DFT results

Within rev-vdW-DF2//r²SCAN+rVV10, the reaction PCl3(g) → PCl2* + Cl* (dissociative adsorption; PCl2 goes to the Si adatom and Cl to the Si rest atom) at an adatom and the nearest rest atom (bare Si and bare Si) on clean Si(111)-2×2 adatom surface (slab model with a 1.54 nm² lateral cell) (remark: r2SCAN+rVV10 missed its lab check on barriers) is found to have an E$_{a}$ from the adsorbed state of 0.32 eV, a ΔE‡ measured from the infinitely separated reactants of -0.27 eV, a reverse reaction barrier of 2.22 eV and an E$_{a}$,overall (largest energy increase from any state to a later one) of 0.32 eV.
The etch step (*Si)GeF3 + *Ge-F → *Si + *Ge + GeF4(g) (GeF4 leaving, with a neighbour's F; once the site has reacted with 2 F2) on F-terminated Si$_{0.5}$Ge$_{0.5}$(100)-(2×1) with one F per dimer atom (at the Ge that starts bonded to F at 1.70, F at 1.76, F at 1.76, F at 2.27 and Si at 2.37 Å, whose 2.37 Å bond breaks, 1.22 nm² cell) was studied in HSE06-D3(BJ)//r²SCAN+rVV10 with a ωB97M-V cluster correction (remark: r2SCAN+rVV10 missed its lab check on barriers; a higher saddle may lie on the way; one random arrangement of the alloy; the saddle covers only a later part of the step), where its activation energy equals 1.96 eV and its overall reaction barrier, taken as the greatest climb from any state to a later one on the energy profile including desorption equals 1.96 eV.
The etch step (*N)2SiCl2 + HF(g) → (*N)SiCl2F + *NH (HF breaking the Si-N back bond; once the site has reacted with 1 HCl; the site also has a dative bond to *NH2) on β-Si$_{3}$N$_{4}$(0001) with Cl and NH coverages of 6.0 and 6.0 nm⁻² (simulation box with 1.50 nm² in-plane area) was studied in RPBE//r²SCAN+rVV10 (remark: r2SCAN+rVV10 missed its lab check on barriers; a barrierless path may exist; includes the relief of any strain from the step before), where its E$_{a}$ (from the adsorbed state) equals 0.29 eV, its transition-state energy minus the sum of the isolated reactant energies equals 1.13 eV and its overall activation barrier ΔE‡ (largest uphill difference between any state and a subsequent one) equals 1.16 eV.
The reaction AsH3(g) + Cl* → AsH2* + HCl(g) (exchange with a surface group; the molecule's H atom bonds to the surface group's Cl atom, and the rest of the molecule stays on the surface) at a surface Ga atom on otherwise clean GaP(110) (a neighbouring P bears H, 1.25 nm² cell) was studied in rev-vdW-DF2//r²SCAN+rVV10 (remark: not checked against measurements; the barrier may be largely the molecule's release from another site), where its activation energy E$_{a}$ measured from the adsorbed state equals 1.23 eV, its energy of the activated complex with the isolated reactants taken as zero equals 0.42 eV, its activation barrier for the reverse reaction, starting from the adsorbed products equals 0.02 eV and its overall barrier for reaction and desorption, taken as the largest uphill energy difference from any earlier to any later state equals 1.60 eV.
The reaction O-Ta(NMe2)4* + H2S → O-Ta(NMe2)3(SH)* + HNMe2 (co-reactant's ligand exchange; following O-H* + Ta(NMe2)5 → O-Ta(NMe2)4* + HNMe2; the grafted Ta is bonded to one O of the surface) on (101) surface of α-cristobalite SiO$_{2}$ with 4.9 Q³ silanols per nm² (simulation box cross-sectional area: 1.63 nm2) was studied in rev-vdW-DF2//r²SCAN+rVV10 (remark: r2SCAN+rVV10 missed its lab check on barriers; a lower path may exist), where its activation energy E$_{a}$ measured from the adsorbed state equals 0.12 eV, its energy of the activated complex with the isolated reactants taken as zero equals -0.28 eV, its activation barrier for the reverse reaction, starting from the adsorbed products equals 0.85 eV and its overall barrier for reaction and desorption, taken as the largest uphill energy difference from any earlier to any later state equals 0.71 eV.
The etch step (*Ge)SiF3 + H2O(g) → *GeH + SiF3(OH)(g) (H2O breaking the last Si-Ge back bond) on Ge(111) surface with each topmost Ge atom bonded to one H atom (simulation box with 1.25 nm² in-plane area) was studied in rev-vdW-DF2//r²SCAN+rVV10 (remark: r2SCAN+rVV10 missed its lab check on barriers), where its E$_{a}$ (from the adsorbed state) equals 1.28 eV, its transition-state energy minus the sum of the isolated reactant energies equals 1.11 eV, its E$_{a}$,rev (from adsorbed products) equals 1.94 eV and its overall reaction barrier, taken as the greatest climb from any state to a later one on the energy profile including desorption equals 1.28 eV.
Within r²SCAN+rVV10, the reaction In(CH3)3(g) → In(CH3)2* + CH3* (dissociative adsorption) at the two atoms of one dimer (bare As and bare As) on clean AlAs(001)-c(4×4)β surface (central dimer of the block, 1.28 nm² supercell) (remark: this method missed its lab check on barriers; other bonds change too; the saddle covers only part of the step) is found to have an activation energy E$_{a}$ measured from the adsorbed state of 0.95 eV and an energy of the activated complex with the isolated reactants taken as zero of 0.34 eV.
The etch step (*NH)(*O)SiF2 + HCl(g) → (*O)SiClF2···*NH2 (HCl adding across the Si-N back bond; once the site has reacted with 1 HF) on NH$_{2}$/OH/NH-terminated a-Si$_{2}$N$_{2}$O (1.7, 3.4 and 3.4 groups/nm², respectively) (Si site with initial bond lengths Si–F 1.58 and 1.60 Å, Si–O 1.62 Å, Si–N 1.68 Å, 1.18 nm² cell) was studied in RPBE//r²SCAN+rVV10 (remark: r2SCAN+rVV10 missed its lab check on barriers; a higher saddle may lie on the way; a proton is already shared or passed in the adsorbed state; its edge-sharing tetrahedra may be unusually reactive; one patch of a glass that a learned potential made; one site of one small amorphous model; other bonds change too; the saddle covers only a later part of the step; the surface is metastable, as it has a lower form), where its E$_{a}$ (from the adsorbed state) equals 0.84 eV.
Within r²SCAN+rVV10, the etch step (*Si)3CH + NF2(g) → (*Si)3C• + NHF2(g) (NF2• taking H) on (000$\bar{1}$) face of 4H-SiC with one hydrogen atom bonded to every surface carbon atom (simulation box with 0.98 nm² in-plane area) (remark: this method missed its lab check on barriers; on the hexagonally stacked one of this polytype's two terraces; semilocal DFT tends to lower or remove radicals' barriers) is found to have an E$_{a}$ (from the adsorbed state) of 0.77 eV, a transition-state energy minus the sum of the isolated reactant energies of 0.64 eV and an overall reaction barrier, taken as the greatest climb from any state to a later one on the energy profile including desorption of 1.27 eV.
Within rev-vdW-DF2//r²SCAN+rVV10, the reaction Sb(CH3)3(g) → Sb(CH3)2* + CH3* (dissociative adsorption; Sb(CH3)2 goes to the Sb atom and CH3 to the Al atom) at two bonded surface atoms (bare Al and bare Sb) on AlSb(110) clean surface (slab model with a 1.61 nm² lateral cell) (remark: r2SCAN+rVV10 missed its lab check on barriers; a higher saddle may lie on the way) is found to have an E$_{a}$ from the adsorbed state of 1.56 eV, a ΔE‡ measured from the infinitely separated reactants of 0.55 eV and a reverse reaction barrier of 2.04 eV.
The reaction Al(CH3)3(g) + NH2* → NH(Al(CH3)2)* + CH4(g) (exchange with a surface group; the two bonds swap partners) at a surface Al atom on otherwise adsorbate-free AlN(10$\bar{1}$0) surface (H bonded to a neighbouring N, A = 1.23 nm² per cell) was studied in RPBE//r²SCAN+rVV10 (remark: not checked against measurements), where its E$_{a}$ from the adsorbed state equals 1.51 eV, its ΔE‡ measured from the infinitely separated reactants equals 0.36 eV and its E$_{a}$,rev (from adsorbed products) equals 1.97 eV.
The reaction O-H* + InMe3 → O-InMe2* + CH4 (first ligand exchange) on GaN(0001), 3/4 OH- and 1/4 H$_{2}$O-terminated at the surface Ga atoms (slab model with a 1.05 nm² lateral cell) was studied in rev-vdW-DF2//r²SCAN+rVV10 (remark: r2SCAN+rVV10 missed its lab check on barriers; other bonds change too; the polar slab has an unscreened field), where its E$_{a}$ from the adsorbed state equals 0.30 eV, its ΔE‡ measured from the infinitely separated reactants equals -0.42 eV, its E$_{a}$,rev (from adsorbed products) equals 1.61 eV and its energetic span of the reaction path, desorption included (largest rise from any state to a later one) equals 0.30 eV.
Within r²SCAN+rVV10, the reaction O-SiH3* + H2O → O-SiH2(OH)* + H2 (co-reactant's ligand exchange; following O-H* + SiH3(NiPr2) → O-SiH3* + HNiPr2; the grafted Si is bonded to one O of the surface) on hydroxylated α-phase Al$_{2}$O$_{3}$(0001) at 15.3 bridging OH per nm² (simulation box cross-sectional area: 1.37 nm2) (remark: this method missed its lab check on barriers) is found to have an activation energy E$_{a}$ measured from the adsorbed state of 1.66 eV, an energy of the activated complex with the isolated reactants taken as zero of 0.98 eV and an activation barrier for the reverse reaction, starting from the adsorbed products of 2.28 eV.